First-principles data

Within rev-vdW-DF2, trigonal TaMoS3Se (P3m1) (+1% uniaxial deformation along [1-100]) is found to have a calculated band gap of 0.0 eV.
Within GGA-PBE, AgCu11Al4 (P-4m2) (+1.5% biaxial strain in the (001) plane) is found to have a density of states within about 0.4 eV of the Fermi level of 0.316 states/eV per atom and a mean in-plane stress, positive in tension of 0.917 GPa.
antiperovskite Ca3PbO (pressurized to 2 GPa) was studied in PET-OMAD-S (machine-learned potential), where its lowest optical phonon at the zone centre (negative if imaginary) equals 111.6 cm⁻¹.
CoNiAl2 (P4/mmm) (at 3 GPa) was studied in GGA-PBEsol, where its lattice constant a equals 2.808 Å, its lattice constant c equals 5.742 Å, its density equals 6.294 g/cm³, its mean distance to the nearest neighbour equals 2.444 Å, its shortest distance from Ni to its first shell of neighbours equals 2.462 Å and its longest distance from Ni to its first shell of neighbours equals 2.462 Å.
orthorhombic Fe5Co2 (Fmmm) was studied in GGA-PBEsol, where its longest distance from Fe to its first shell of neighbours equals 2.434 Å.
cubic CdTe was studied in GGA-PBE, where its calculated band gap equals 0.6 eV. In experiments on it, the band gap is 1.44 eV (298 K).
Within GGA-PBEsol, Fe2CoNi (Pmmm) (+2% biaxial strain in the (100) plane) is found to have a density of states within about 0.2 eV of the Fermi level of 1.035 states/eV per atom, a mean Fermi velocity of 2.923 10⁵ m/s, a spin polarisation near the Fermi level of -53.34 %, a largest spin moment on one atom of 2.538 μB, an energy relative to the unstrained cell of 9.838 meV/atom and a mean in-plane stress, positive in tension of 7.135 GPa.
Within LDA, a 2D sheet of ordered SnS1.5Se0.5 (biaxially strained in plane by +1%) is found to have a calculated smallest direct gap of 1.083 eV.